When the (1 0 0) face of YPt2Cu (I4/mmm, no. 139) (thickness t = 4.1 Å) is calculated with DFT (r2SCAN), the average nearest-neighbor distance is 2.730 angstrom, the height difference between the highest and lowest nuclei in the film is 2.576 angstrom and the shortest nearest-neighbor distance is 2.693 angstrom.
We ran r²SCAN+rVV10 on orthorhombic Cu2GeSe3 (Imm2) and found that its electronic density of states near the Fermi level (within about 0.4 eV) is 0.162 states/eV per atom.
When Pt6TeSe5 (R32, no. 155) is calculated with PET-MAD-S 1.6 (machine-learned potential) (remark: doubtful: the cell and its end members may not have kept one structure), the enthalpy of mixing ΔH_mix from the P63/mmc end members PtTe and PtSe is -8.809 meV/atom.
We ran DFT (r2SCAN) on Y substituting for Rh (Y(Rh)) in TiRh3 (Pm-3m, no. 221) (on 1 of 24 sublattice sites) and found that its unit cell dimension a is 3.857 angstrom, its average nearest-neighbor distance at the 12-coordinate dopant site is 2.838 angstrom and its relative change in volume per atom is 2.845 %.